We ran LC-ωPBE-D3(BJ)/SMD//B3LYP-D4 with no outer waters on the aqueous conversion of [Cr(C2H7NO)(C2H8NO)(OH)(H2O)2]³⁺ (octahedral, quartet, ligand bound by 2 alcohol OH and 1 amine N, protonated at amine N and coordinated alcohol O ×2) to [Cr(C2H7NO)(C2H8NO)(OH)(H2O)3]³⁺ (octahedral, quartet, ligand bound by 1 alcohol OH and 1 amine N, protonated at alcohol O, amine N and coordinated alcohol O) (balanced by liquid water; ligand, in any protonation state: ethanolamine) (remark: not checked against measurements) and found that its standard Gibbs energy change at 25 °C is 14.9 kJ/mol. When the aqueous conversion of [Ce(CHO2)(H2O)7]²⁺ (dodecahedral, doublet, ligand bound by 1 carboxyl O) to [Ce(CHO2)(H2O)7]²⁺ (square antiprismatic, doublet, ligand bound by 1 carboxyl O) (ligand, in any protonation state: formate) is calculated with ωB97M-V/SMD//B3LYP-D4 with 12 explicit outer waters and a learned potential's vibrations (remark: not checked against measurements; unsure by about 10 kJ/mol), the standard Gibbs energy change at 25 °C is 9.0 kJ/mol. When the aqueous conversion of [Ta(C4H3O6)(OH)4]²⁻ (distorted octahedral, singlet, ligand bound by 1 alcohol O and 1 carboxyl O, protonated at alcohol O) to [TaO(C4H3O6)(OH)2]²⁻ (octahedral, singlet, ligand bound by 1 alcohol O and 2 carboxyl O, protonated at alcohol O) (balanced by liquid water; ligand, in any protonation state: L-tartrate) is calculated with LC-ωPBE-D3(BJ)/SMD//B3LYP-D4 with no outer waters (remark: not checked against measurements), the standard Gibbs energy change at 25 °C is -9.2 kJ/mol. When the aqueous conversion of [Cd(C6H5O7)(OH)(H2O)]²⁻ (roughly trigonal bipyramidal, singlet, ligand bound by 1 alcohol OH and 2 carboxyl O, protonated at coordinated alcohol O) to [Cd(C6H5O7)(OH)]²⁻ (tetrahedral, singlet, ligand bound by 1 alcohol OH and 2 carboxyl O, protonated at coordinated alcohol O) (balanced by liquid water; ligand, in any protonation state: citrate) is calculated with ωB97M-V/SMD//B3LYP-D4 with no outer waters (remark: not checked against measurements), the standard Gibbs energy change at 25 °C is -0.9 kJ/mol. When the aqueous conversion of [Ca(C6H6O7)(H2O)5] (dodecahedral, singlet, ligand bound by 1 alcohol OH and 2 carboxyl O, protonated at carboxyl O and coordinated alcohol O) to [Ca(C6H6O7)(H2O)6] (capped octahedral, singlet, ligand bound by 1 carboxyl O, protonated at alcohol O and carboxyl O) (balanced by liquid water; ligand, in any protonation state: citrate) is calculated with PBE0-D3(BJ)/SMD//B3LYP-D4 with no outer waters (remark: not checked against measurements), the standard Gibbs energy change at 25 °C is 13.9 kJ/mol. When the aqueous conversion of [Co(CH2N5)(H2O)5]²⁺ (octahedral, quintet, ligand bound by 1 ring N) to [Co(CH3N5)(OH)(H2O)4]²⁺ (octahedral, singlet, ligand bound by 1 ring N, protonated at ring N) (balanced by liquid water; ligand, in any protonation state: 5-aminotetrazolate) is calculated with ωB97M-V/SMD//B3LYP-D4 with 12 explicit outer waters and a learned potential's vibrations (remark: not checked against measurements; unsure by about 10 kJ/mol; a ligand is largely a radical, so the oxidation state is only formal), the standard Gibbs energy change at 25 °C is 23.0 kJ/mol. When the aqueous conversion of [Bi(NO3)(OH)(H2O)5]⁺ (distorted pentagonal bipyramidal, singlet, ligand bound by 1 O) to [Bi(NO3)(OH)(H2O)3]⁺ (square pyramidal, singlet, ligand bound by 1 O) (balanced by liquid water; ligand, in any protonation state: nitrate) is calculated with PBE0-D3(BJ)/SMD//B3LYP-D4 with no outer waters (remark: not checked against measurements), the standard Gibbs energy change at 25 °C is -8.7 kJ/mol. When the aqueous conversion of [Mg(SO4)(OH)(H2O)4]⁻ (octahedral, singlet, ligand bound by 1 sulfuryl O) to [Mg(SO4)(OH)(H2O)3]⁻ (trigonal bipyramidal, singlet, ligand bound by 1 sulfuryl O) (balanced by liquid water; ligand, in any protonation state: sulfate) is calculated with PBE0-D3(BJ)/SMD//B3LYP-D4 with no outer waters (remark: not checked against measurements), the standard Gibbs energy change at 25 °C is -4.2 kJ/mol. When the aqueous conversion of [Zr(C9H6NO)(OH)(H2O)4]²⁺ (distorted pentagonal bipyramidal, singlet, ligand bound by 1 phenolic O and 1 ring N) to [Zr(C9H7NO)(OH)2(H2O)3]²⁺ (octahedral, singlet, ligand bound by 1 phenolic O, protonated at ring N) (balanced by liquid water; ligand, in any protonation state: 8-hydroxyquinolinate) is calculated with LC-ωPBE-D3(BJ)/SMD//B3LYP-D4 with no outer waters (remark: not checked against measurements), the standard Gibbs energy change at 25 °C is -2.8 kJ/mol. When the aqueous conversion of [WO2(H2SiO4)(H3SiO4)(OH)(H2O)]²⁻ (distorted octahedral, singlet, ligand bound by 2 O, protonated at O ×5) to [WO3(H3SiO4)2]²⁻ (trigonal bipyramidal, singlet, ligand bound by 2 O, protonated at O ×6) (balanced by liquid water; ligand, in any protonation state: silicate) is calculated with PBE0-D3(BJ)/SMD//B3LYP-D4 with no outer waters (remark: not checked against measurements), the standard Gibbs energy change at 25 °C is -10.5 kJ/mol. When the aqueous conversion of [TeO2(H3SiO4)(OH)3]²⁻ (octahedral, singlet, ligand bound by 1 O, protonated at O ×3) to [TeO(H2SiO4)(OH)4]²⁻ (octahedral, singlet, ligand bound by 1 O, protonated at O ×2) (balanced by liquid water; ligand, in any protonation state: silicate) is calculated with r2SCAN-D4/SMD//B3LYP-D4 with no outer waters (remark: not checked against measurements), the standard Gibbs energy change at 25 °C is 6.3 kJ/mol. When the aqueous conversion of [Cd(C2H4NO2)2(H2O)2] (distorted octahedral, singlet, ligand bound by 2 amine N and 2 carboxyl O) to [Cd(C2H4NO2)2(H2O)] (trigonal bipyramidal, singlet, ligand bound by 2 amine N and 2 carboxyl O) (balanced by liquid water; ligand, in any protonation state: glycinate) is calculated with r2SCAN-D4/SMD//B3LYP-D4 with no outer waters (remark: not checked against measurements), the standard Gibbs energy change at 25 °C is 5.0 kJ/mol. We ran PBE0-D3(BJ)/SMD//B3LYP-D4 with no outer waters on the aqueous conversion of [WO2(C2H4NO2)(OH)2]⁻ (distorted octahedral, singlet, ligand bound by 1 O on N and 1 carbonyl O, protonated at amide N) to [WO3(C2H4NO2)]⁻ (trigonal bipyramidal, singlet, ligand bound by 1 O on N and 1 carbonyl O, protonated at amide N) (balanced by liquid water; ligand, in any protonation state: acetohydroxamate) (remark: not checked against measurements) and found that its standard Gibbs energy change at 25 °C is -3.6 kJ/mol. We ran ωB97M-V/SMD//B3LYP-D4 with 12 explicit outer waters and a learned potential's vibrations on the aqueous conversion of [Zr(C5H7O2)2(OH)2] (octahedral, singlet, ligand bound by 4 carbonyl O) to [Zr(C5H7O2)2(OH)2(H2O)] (pentagonal bipyramidal, singlet, ligand bound by 4 carbonyl O) (balanced by liquid water; ligand, in any protonation state: acetylacetonate) (remark: not checked against measurements; unsure by about 10 kJ/mol) and found that its standard Gibbs energy change at 25 °C is 0.0 kJ/mol. We ran ωB97M-V/SMD//B3LYP-D4 with 12 explicit outer waters and a learned potential's vibrations on the aqueous conversion of [WO3(C2H4NO2)(C2H5NO2)]⁻ (octahedral, singlet, ligand bound by 1 amine N and 2 carboxyl O, protonated at amine N) to [WO2(C2H4NO2)(C2H5NO2)(OH)2]⁻ (octahedral, singlet, ligand bound by 1 amine N and 1 carboxyl O, protonated at amine N) (balanced by liquid water; ligand, in any protonation state: glycinate) (remark: not checked against measurements; unsure by about 10 kJ/mol) and found that its standard Gibbs energy change at 25 °C is 13.0 kJ/mol. When the aqueous conversion of [Ru(C10H12N2O8)(H2O)]²⁻ (octahedral, singlet, ligand bound by 2 amine N and 3 carboxyl O) to [Ru(C10H12N2O8)]²⁻ (octahedral, singlet, ligand bound by 2 amine N and 4 carboxyl O) (balanced by liquid water; ligand, in any protonation state: ethylenediaminetetraacetate) is calculated with LC-ωPBE-D3(BJ)/SMD//B3LYP-D4 with no outer waters (remark: not checked against measurements), the standard Gibbs energy change at 25 °C is -14.0 kJ/mol. We ran PBE0-D3(BJ)/SMD//B3LYP-D4 with no outer waters on the aqueous conversion of [Ti(C2H3O2)(H2O)5]²⁺ (pentagonal bipyramidal, doublet, ligand bound by 2 carboxyl O) to [Ti(C2H4O2)(OH)(H2O)4]²⁺ (octahedral, doublet, ligand bound by 1 carboxyl O, protonated at carboxyl O) (balanced by liquid water; ligand, in any protonation state: acetate) (remark: not checked against measurements) and found that its standard Gibbs energy change at 25 °C is 13.9 kJ/mol. We ran PBE0-D3(BJ)/SMD//B3LYP-D4 with no outer waters on the aqueous conversion of [Ce(C4H5NO4)(H2O)6]⁺ (tricapped trigonal prismatic, doublet, ligand bound by 1 amine N and 2 carboxyl O) to [Ce(C4H5NO4)(H2O)5]⁺ (dodecahedral, doublet, ligand bound by 1 amine N and 2 carboxyl O) (balanced by liquid water; ligand, in any protonation state: L-aspartate) (remark: not checked against measurements) and found that its standard Gibbs energy change at 25 °C is -5.6 kJ/mol. When the aqueous conversion of [Ce(C5HF6O2)(H2O)6]²⁺ (square antiprismatic, doublet, ligand bound by 2 carbonyl O) to [Ce(C5HF6O2)(H2O)5]²⁺ (pentagonal bipyramidal, doublet, ligand bound by 2 carbonyl O) (balanced by liquid water; ligand, in any protonation state: hexafluoroacetylacetonate) is calculated with PBE0-D3(BJ)/SMD//B3LYP-D4 with no outer waters (remark: not checked against measurements), the standard Gibbs energy change at 25 °C is 9.0 kJ/mol. When the aqueous conversion of [Ga(C2H3N3)2(OH)(H2O)3]²⁺ (octahedral, singlet, ligand bound by 2 ring N, protonated at ring N ×2) to [Ga(C2H3N3)2(OH)(H2O)2]²⁺ (trigonal bipyramidal, singlet, ligand bound by 2 ring N, protonated at ring N ×2) (balanced by liquid water; ligand, in any protonation state: 1,2,4-triazole) is calculated with LC-ωPBE-D3(BJ)/SMD//B3LYP-D4 with no outer waters (remark: not checked against measurements), the standard Gibbs energy change at 25 °C is 3.8 kJ/mol. When the aqueous conversion of [Zr(C6H4NO2)(OH)(H2O)5]²⁺ (dodecahedral, singlet, ligand bound by 1 carboxyl O and 1 ring N) to [Zr(C6H5NO2)(OH)2(H2O)4]²⁺ (capped octahedral, singlet, ligand bound by 1 carboxyl O, protonated at ring N) (balanced by liquid water; ligand, in any protonation state: picolinate) is calculated with LC-ωPBE-D3(BJ)/SMD//B3LYP-D4 with no outer waters (remark: not checked against measurements), the standard Gibbs energy change at 25 °C is 15.2 kJ/mol. When the aqueous conversion of [Ce(SO4)(OH)(H2O)7]⁺ (tricapped trigonal prismatic, singlet, ligand bound by 1 sulfuryl O) to [Ce(SO4)(OH)(H2O)5]⁺ (square antiprismatic, singlet, ligand bound by 2 sulfuryl O) (balanced by liquid water; ligand, in any protonation state: sulfate) is calculated with r2SCAN-D4/SMD//B3LYP-D4 with no outer waters (remark: not checked against measurements), the standard Gibbs energy change at 25 °C is -14.1 kJ/mol. We ran LC-ωPBE-D3(BJ)/SMD//B3LYP-D4 with no outer waters on the aqueous conversion of [Bi(CH3N5)(OH)2(H2O)3]⁺ (distorted octahedral, singlet, ligand bound by 1 ring N, protonated at ring N) to [Bi(CH3N5)(OH)2(H2O)]⁺ (seesaw, singlet, ligand bound by 1 ring N, protonated at ring N) (balanced by liquid water; ligand, in any protonation state: 5-aminotetrazolate) (remark: not checked against measurements) and found that its standard Gibbs energy change at 25 °C is -22.9 kJ/mol. When the aqueous conversion of [Sc(NO3)(OH)(H2O)4]⁺ (distorted pentagonal bipyramidal, singlet, ligand bound by 2 O) to [Sc(NO3)(OH)(H2O)3]⁺ (octahedral, singlet, ligand bound by 2 O) (balanced by liquid water; ligand, in any protonation state: nitrate) is calculated with LC-ωPBE-D3(BJ)/SMD//B3LYP-D4 with no outer waters (remark: not checked against measurements), the standard Gibbs energy change at 25 °C is 14.4 kJ/mol. We ran LC-ωPBE-D3(BJ)/SMD//B3LYP-D4 with no outer waters on the aqueous conversion of [Ba(C6H5O7)(H2O)5]⁻ (distorted dodecahedral, singlet, ligand bound by 1 alcohol OH and 2 carboxyl O, protonated at coordinated alcohol O) to [Ba(C6H5O7)(H2O)4]⁻ (capped trigonal prismatic, singlet, ligand bound by 1 alcohol OH and 2 carboxyl O, protonated at coordinated alcohol O) (balanced by liquid water; ligand, in any protonation state: citrate) (remark: not checked against measurements) and found that its standard Gibbs energy change at 25 °C is 1.3 kJ/mol. We ran LC-ωPBE-D3(BJ)/SMD//B3LYP-D4 with no outer waters on the aqueous conversion of [V(C2H4O2)(OH)(H2O)4]²⁺ (octahedral, triplet, ligand bound by 1 carboxyl O, protonated at carboxyl O) to [V(C2H3O2)(H2O)5]²⁺ (capped trigonal prismatic, triplet, ligand bound by 2 carboxyl O) (balanced by liquid water; ligand, in any protonation state: acetate) (remark: not checked against measurements) and found that its standard Gibbs energy change at 25 °C is 11.4 kJ/mol. When the aqueous conversion of [Hg(C2H4NO2)(OH)(H2O)] (distorted seesaw, singlet, ligand bound by 1 amine N and 1 carboxyl O) to [Hg(C2H4NO2)(OH)(H2O)2] (seesaw, singlet, ligand bound by 1 amine N) (balanced by liquid water; ligand, in any protonation state: glycinate) is calculated with ωB97M-V/SMD//B3LYP-D4 with no outer waters (remark: not checked against measurements), the standard Gibbs energy change at 25 °C is 21.4 kJ/mol. We ran ωB97M-V/SMD//B3LYP-D4 with 12 explicit outer waters and a learned potential's vibrations on the aqueous conversion of [Cu(C2H8N2)(OH)(H2O)]⁺ (square planar, doublet, ligand bound by 2 amine N) to [Cu(C2H8N2)(OH)(H2O)2]⁺ (square pyramidal, doublet, ligand bound by 2 amine N) (balanced by liquid water; ligand, in any protonation state: ethylenediamine) (remark: not checked against measurements; unsure by about 10 kJ/mol) and found that its standard Gibbs energy change at 25 °C is 7.0 kJ/mol. We ran r2SCAN-D4/SMD//B3LYP-D4 with no outer waters on the aqueous conversion of [In(C2HO4)(H2O)5]²⁺ (octahedral, singlet, ligand bound by 1 carboxyl O, protonated at carboxyl O) to [In(C2HO4)(H2O)6]²⁺ (pentagonal bipyramidal, singlet, ligand bound by 1 carboxyl O, protonated at carboxyl O) (balanced by liquid water; ligand, in any protonation state: oxalate) (remark: not checked against measurements) and found that its standard Gibbs energy change at 25 °C is 14.3 kJ/mol. When the aqueous conversion of [Zn(C6H8N3O2)(H2O)3]⁺ (octahedral, singlet, ligand bound by 1 amine N, 1 carboxyl O and 1 ring N, protonated at ring N) to [Zn(C6H8N3O2)(H2O)2]⁺ (square pyramidal, singlet, ligand bound by 1 amine N, 1 carboxyl O and 1 ring N, protonated at ring N) (balanced by liquid water; ligand, in any protonation state: L-histidinate) is calculated with ωB97M-V/SMD//B3LYP-D4 with no outer waters (remark: not checked against measurements), the standard Gibbs energy change at 25 °C is 2.7 kJ/mol. When the aqueous conversion of [Sn(CH2N5)(CH3N5)(OH)] (distorted trigonal pyramidal, singlet, ligand bound by 2 ring N, protonated at ring N) to [Sn(CH2N5)(CH3N5)(OH)(H2O)] (seesaw, singlet, ligand bound by 2 ring N, protonated at ring N) (balanced by liquid water; ligand, in any protonation state: 5-aminotetrazolate) is calculated with ωB97M-V/SMD//B3LYP-D4 with no outer waters (remark: not checked against measurements), the standard Gibbs energy change at 25 °C is 32.3 kJ/mol. We ran LC-ωPBE-D3(BJ)/SMD//B3LYP-D4 with no outer waters on the aqueous conversion of [Ge(C4H5O5)(OH)3] (tetrahedral, singlet, ligand bound by 1 alcohol O, protonated at carboxyl O ×2) to [Ge(C4H4O5)(OH)2(H2O)] (trigonal bipyramidal, singlet, ligand bound by 1 alcohol O and 1 carboxyl O, protonated at carboxyl O) (balanced by liquid water; ligand, in any protonation state: L-malate) (remark: not checked against measurements) and found that its standard Gibbs energy change at 25 °C is -9.7 kJ/mol.